DFT results

platinum at the Σ17 (530)[001] symmetric tilt boundary of bcc Mo (solute on the Mo site 0.5 Å away from the interface plane, boundary area of 0.87 nm² per solute atom) was studied in r2SCAN (remark: this method missed its lab check), where its ΔE_seg (bulk Mo substitutional reference, negative = exothermic segregation) equals -1.39 eV.